Relaxed structures from a DFT study of these cases:
- interstitial O in Al (Fm-3m)
- interstitial O next to a vacancy of Al in Al (Fm-3m)

They can include metastable forms and reference structures, such as a clean host or a free molecule. Learned potentials proposed many of the starting structures, and made any amorphous part.

A periodic cell (216 Al and 1 O atoms), relaxed in r2SCAN:
217
Lattice="0 11.9864 11.9864 11.9864 0 11.9864 11.9864 11.9864 0" pbc="T T T"
Al -0.001 -0.001 -0.001
Al 5.995 5.995 -0.001
Al 7.992 7.992 0
Al 9.988 9.988 0
Al 7.995 5.996 1.998
Al 5.996 7.995 1.998
Al 11.983 9.984 1.998
Al 9.984 11.983 1.998
O 2.997 2.997 2.997
Al 6.018 6.018 4.003
Al 9.992 5.995 3.996
Al 7.997 7.997 3.996
Al 11.985 7.988 3.996
Al 5.995 9.992 3.996
Al 9.983 9.983 3.996
Al 7.988 11.985 3.996
Al 11.962 11.962 4.003
Al 4.074 4.074 4.074
Al 13.905 13.905 4.074
Al 5.995 -0.001 5.995
Al 7.995 1.998 5.996
Al 6.018 4.003 6.018
Al 9.992 3.996 5.995
Al -0.001 5.995 5.995
Al 4.003 6.018 6.018
Al 8 6 6
Al 11.987 5.993 5.993
Al 1.998 7.995 5.996
Al 6 8 6
Al 9.989 7.991 5.994
Al 13.984 7.988 5.995
Al 3.996 9.992 5.995
Al 7.991 9.989 5.994
Al 11.979 9.98 6
Al 15.982 9.984 5.996
Al 5.993 11.987 5.993
Al 9.98 11.979 6
Al 13.977 11.962 6.018
Al 7.988 13.984 5.995
Al 11.962 13.977 6.018
Al 15.983 13.983 6.019
Al 9.984 15.982 5.996
Al 13.983 15.983 6.019
Al 7.992 0 7.992
Al 5.996 1.998 7.995
Al 7.997 3.996 7.997
Al 11.985 3.996 7.988
Al 1.998 5.996 7.995
Al 6 6 8
Al 9.989 5.994 7.991
Al 13.984 5.995 7.988
Al 0 7.992 7.992
Al 3.996 7.997 7.997
Al 7.994 7.994 7.994
Al 11.986 7.991 7.991
Al 5.994 9.989 7.991
Al 9.986 9.986 7.994
Al 13.984 9.983 7.997
Al 17.98 9.988 7.992
Al 3.996 11.985 7.988
Al 7.991 11.986 7.991
Al 11.979 11.979 8
Al 15.982 11.983 7.995
Al 5.995 13.984 7.988
Al 9.983 13.984 7.997
Al 13.98 13.98 8.008
Al 11.983 15.982 7.995
Al 15.986 15.986 8.008
Al 9.988 17.98 7.992
Al 9.988 0 9.988
Al 11.983 1.998 9.984
Al 5.995 3.996 9.992
Al 9.983 3.996 9.983
Al 3.996 5.995 9.992
Al 7.991 5.994 9.989
Al 11.979 6 9.98
Al 15.982 5.996 9.984
Al 5.994 7.991 9.989
Al 9.986 7.994 9.986
Al 13.984 7.997 9.983
Al 17.98 7.992 9.988
Al 0 9.988 9.988
Al 3.996 9.983 9.983
Al 7.994 9.986 9.986
Al 11.986 9.989 9.989
Al 15.985 9.989 9.989
Al 19.978 9.988 9.988
Al 1.998 11.983 9.984
Al 6 11.979 9.98
Al 9.989 11.986 9.989
Al 13.984 11.985 9.992
Al 17.982 11.985 9.991
Al 7.997 13.984 9.983
Al 11.985 13.984 9.992
Al 15.983 13.983 9.994
Al 19.977 13.981 9.989
Al 5.996 15.982 9.984
Al 9.989 15.985 9.989
Al 13.983 15.983 9.994
Al 7.992 17.98 9.988
Al 11.985 17.982 9.991
Al 9.988 19.978 9.988
Al 13.981 19.977 9.989
Al 9.984 1.998 11.983
Al 7.988 3.996 11.985
Al 11.962 4.003 11.962
Al 5.993 5.993 11.987
Al 9.98 6 11.979
Al 13.977 6.018 11.962
Al 3.996 7.988 11.985
Al 7.991 7.991 11.986
Al 11.979 8 11.979
Al 15.982 7.995 11.983
Al 1.998 9.984 11.983
Al 6 9.98 11.979
Al 9.989 9.989 11.986
Al 13.984 9.992 11.985
Al 17.982 9.991 11.985
Al 4.003 11.962 11.962
Al 8 11.979 11.979
Al 11.987 11.987 11.987
Al 15.982 11.986 11.986
Al 19.976 11.985 11.985
Al 6.018 13.977 11.962
Al 9.992 13.984 11.985
Al 13.985 13.985 11.987
Al 17.98 13.984 11.986
Al 7.995 15.982 11.983
Al 11.986 15.982 11.986
Al 15.981 15.981 11.987
Al 9.991 17.982 11.985
Al 13.984 17.98 11.986
Al 11.985 19.976 11.985
Al 13.905 4.074 13.905
Al 4.074 13.905 13.905
Al 7.988 5.995 13.984
Al 11.962 6.018 13.977
Al 15.983 6.019 13.983
Al 5.995 7.988 13.984
Al 9.983 7.997 13.984
Al 13.98 8.008 13.98
Al 7.997 9.983 13.984
Al 11.985 9.992 13.984
Al 15.983 9.994 13.983
Al 19.977 9.989 13.981
Al 6.018 11.962 13.977
Al 9.992 11.985 13.984
Al 13.985 11.987 13.985
Al 17.98 11.986 13.984
Al 8.008 13.98 13.98
Al 11.987 13.985 13.985
Al 15.982 13.984 13.984
Al 19.972 13.983 13.983
Al 23.947 13.983 13.983
Al 6.019 15.983 13.983
Al 9.994 15.983 13.983
Al 13.984 15.982 13.984
Al 17.979 15.981 13.985
Al 21.958 15.986 13.98
Al 11.986 17.98 13.984
Al 15.981 17.979 13.985
Al 9.989 19.977 13.981
Al 13.983 19.972 13.983
Al 15.986 21.958 13.98
Al 13.983 23.947 13.983
Al 9.984 5.996 15.982
Al 13.983 6.019 15.983
Al 11.983 7.995 15.982
Al 15.986 8.008 15.986
Al 5.996 9.984 15.982
Al 9.989 9.989 15.985
Al 13.983 9.994 15.983
Al 7.995 11.983 15.982
Al 11.986 11.986 15.982
Al 15.981 11.987 15.981
Al 6.019 13.983 15.983
Al 9.994 13.983 15.983
Al 13.984 13.984 15.982
Al 17.979 13.985 15.981
Al 21.958 13.98 15.986
Al 8.008 15.986 15.986
Al 11.987 15.981 15.981
Al 15.982 15.982 15.982
Al 19.972 15.983 15.983
Al 23.947 15.983 15.983
Al 13.985 17.979 15.981
Al 17.98 17.98 15.982
Al 15.983 19.972 15.983
Al 19.977 19.977 15.985
Al 13.98 21.958 15.986
Al 15.983 23.947 15.983
Al 9.988 7.992 17.98
Al 7.992 9.988 17.98
Al 11.985 9.991 17.982
Al 9.991 11.985 17.982
Al 13.984 11.986 17.98
Al 11.986 13.984 17.98
Al 15.981 13.985 17.979
Al 13.985 15.981 17.979
Al 17.98 15.982 17.98
Al 15.982 17.98 17.98
Al 19.976 17.982 17.982
Al 17.982 19.976 17.982
Al 9.988 9.988 19.978
Al 13.981 9.989 19.977
Al 11.985 11.985 19.976
Al 9.989 13.981 19.977
Al 13.983 13.983 19.972
Al 15.983 15.983 19.972
Al 19.977 15.985 19.977
Al 17.982 17.982 19.976
Al 15.985 19.977 19.977
Al 19.978 19.978 19.978
Al 15.986 13.98 21.958
Al 13.98 15.986 21.958
Al 13.983 13.983 23.947
Al 15.983 15.983 23.947

A periodic cell (215 Al and 1 O atoms), relaxed in r2SCAN:
216
Lattice="0 11.9864 11.9864 11.9864 0 11.9864 11.9864 11.9864 0" pbc="T T T"
Al 5.997 5.997 -0.002
Al 8.003 8.003 0
Al 10.023 10.023 0.009
O 1.01 1.01 1.01
Al 7.988 5.993 1.997
Al 5.993 7.988 1.997
Al 3.995 3.995 3.995
Al 7.989 3.996 3.996
Al 5.991 5.991 3.993
Al 9.987 5.993 3.996
Al 3.996 7.989 3.996
Al 7.985 7.985 3.997
Al 5.993 9.987 3.996
Al 9.981 9.981 4.006
Al 11.98 11.98 4.026
Al 13.981 13.981 4.019
Al 5.997 -0.002 5.997
Al 7.988 1.997 5.993
Al 5.991 3.993 5.991
Al 9.987 3.996 5.993
Al -0.002 5.997 5.997
Al 3.993 5.991 5.991
Al 7.989 5.992 5.992
Al 11.984 5.992 5.992
Al 1.997 7.988 5.993
Al 5.992 7.989 5.992
Al 9.99 7.989 5.993
Al 13.985 7.986 5.997
Al 3.996 9.987 5.993
Al 7.989 9.99 5.993
Al 11.986 9.984 5.998
Al 5.992 11.984 5.992
Al 9.984 11.986 5.998
Al 13.986 11.98 6.01
Al 7.986 13.985 5.997
Al 11.98 13.986 6.01
Al 15.982 13.98 5.992
Al 13.98 15.982 5.992
Al 8.003 0 8.003
Al 5.993 1.997 7.988
Al 3.996 3.996 7.989
Al 7.985 3.997 7.985
Al 1.997 5.993 7.988
Al 5.992 5.992 7.989
Al 9.99 5.993 7.989
Al 13.985 5.997 7.986
Al 0 8.003 8.003
Al 3.997 7.985 7.985
Al 7.989 7.989 7.989
Al 11.985 7.991 7.991
Al 15.984 7.991 7.991
Al 5.993 9.99 7.989
Al 9.986 9.986 7.992
Al 13.986 9.986 7.993
Al 17.986 9.991 7.994
Al 7.991 11.985 7.991
Al 11.985 11.985 7.996
Al 15.985 11.986 7.993
Al 5.997 13.985 7.986
Al 9.986 13.986 7.993
Al 13.984 13.984 7.996
Al 7.991 15.984 7.991
Al 11.986 15.985 7.993
Al 9.991 17.986 7.994
Al 10.023 0.009 10.023
Al 5.993 3.996 9.987
Al 9.981 4.006 9.981
Al 3.996 5.993 9.987
Al 7.989 5.993 9.99
Al 11.986 5.998 9.984
Al 5.993 7.989 9.99
Al 9.986 7.992 9.986
Al 13.986 7.993 9.986
Al 17.986 7.994 9.991
Al 0.009 10.023 10.023
Al 4.006 9.981 9.981
Al 7.992 9.986 9.986
Al 11.986 9.988 9.988
Al 15.983 9.988 9.988
Al 19.982 9.993 9.993
Al 5.998 11.986 9.984
Al 9.988 11.986 9.988
Al 13.983 11.986 9.99
Al 17.977 11.986 9.989
Al 7.993 13.986 9.986
Al 11.986 13.983 9.99
Al 15.982 13.984 9.987
Al 19.969 13.985 9.983
Al 9.988 15.983 9.988
Al 13.984 15.982 9.987
Al 7.994 17.986 9.991
Al 11.986 17.977 9.989
Al 9.993 19.982 9.993
Al 13.985 19.969 9.983
Al 11.98 4.026 11.98
Al 5.992 5.992 11.984
Al 9.984 5.998 11.986
Al 13.986 6.01 11.98
Al 7.991 7.991 11.985
Al 11.985 7.996 11.985
Al 15.985 7.993 11.986
Al 5.998 9.984 11.986
Al 9.988 9.988 11.986
Al 13.983 9.99 11.986
Al 17.977 9.989 11.986
Al 4.026 11.98 11.98
Al 7.996 11.985 11.985
Al 11.985 11.985 11.985
Al 15.982 11.987 11.987
Al 19.969 11.986 11.986
Al 6.01 13.986 11.98
Al 9.99 13.983 11.986
Al 13.983 13.983 11.985
Al 17.973 13.984 11.986
Al 21.957 13.981 11.976
Al 7.993 15.985 11.986
Al 11.987 15.982 11.987
Al 15.983 15.983 11.986
Al 19.978 15.978 11.986
Al 9.989 17.977 11.986
Al 13.984 17.973 11.986
Al 11.986 19.969 11.986
Al 15.978 19.978 11.986
Al 13.981 21.957 11.976
Al 13.981 4.019 13.981
Al 7.986 5.997 13.985
Al 11.98 6.01 13.986
Al 15.982 5.992 13.98
Al 5.997 7.986 13.985
Al 9.986 7.993 13.986
Al 13.984 7.996 13.984
Al 7.993 9.986 13.986
Al 11.986 9.99 13.983
Al 15.982 9.987 13.984
Al 19.969 9.983 13.985
Al 6.01 11.98 13.986
Al 9.99 11.986 13.983
Al 13.983 11.985 13.983
Al 17.973 11.986 13.984
Al 21.957 11.976 13.981
Al 4.019 13.981 13.981
Al 7.996 13.984 13.984
Al 11.985 13.983 13.983
Al 15.979 13.983 13.983
Al 19.959 13.989 13.989
Al 23.883 14.001 14.001
Al 5.992 15.982 13.98
Al 9.987 15.982 13.984
Al 13.983 15.979 13.983
Al 17.977 15.983 13.984
Al 21.956 16 13.988
Al 11.986 17.973 13.984
Al 15.983 17.977 13.984
Al 9.983 19.969 13.985
Al 13.989 19.959 13.989
Al 11.976 21.957 13.981
Al 16 21.956 13.988
Al 14.001 23.883 14.001
Al 13.98 5.992 15.982
Al 7.991 7.991 15.984
Al 11.986 7.993 15.985
Al 9.988 9.988 15.983
Al 13.984 9.987 15.982
Al 7.993 11.986 15.985
Al 11.987 11.987 15.982
Al 15.983 11.986 15.983
Al 19.978 11.986 15.978
Al 5.992 13.98 15.982
Al 9.987 13.984 15.982
Al 13.983 13.983 15.979
Al 17.977 13.984 15.983
Al 21.956 13.988 16
Al 11.986 15.983 15.983
Al 15.983 15.983 15.983
Al 19.969 15.989 15.989
Al 23.967 15.98 15.98
Al 13.984 17.977 15.983
Al 17.98 17.98 15.984
Al 21.971 17.984 15.988
Al 11.986 19.978 15.978
Al 15.989 19.969 15.989
Al 13.988 21.956 16
Al 17.984 21.971 15.988
Al 15.98 23.967 15.98
Al 9.991 7.994 17.986
Al 7.994 9.991 17.986
Al 11.986 9.989 17.977
Al 9.989 11.986 17.977
Al 13.984 11.986 17.973
Al 11.986 13.984 17.973
Al 15.983 13.984 17.977
Al 13.984 15.983 17.977
Al 17.98 15.984 17.98
Al 21.971 15.988 17.984
Al 15.984 17.98 17.98
Al 19.976 17.983 17.983
Al 17.983 19.976 17.983
Al 15.988 21.971 17.984
Al 9.993 9.993 19.982
Al 13.985 9.983 19.969
Al 11.986 11.986 19.969
Al 15.978 11.986 19.978
Al 9.983 13.985 19.969
Al 13.989 13.989 19.959
Al 11.986 15.978 19.978
Al 15.989 15.989 19.969
Al 17.983 17.983 19.976
Al 19.978 19.978 19.978
Al 13.981 11.976 21.957
Al 11.976 13.981 21.957
Al 16 13.988 21.956
Al 13.988 16 21.956
Al 17.984 15.988 21.971
Al 15.988 17.984 21.971
Al 14.001 14.001 23.883
Al 15.98 15.98 23.967
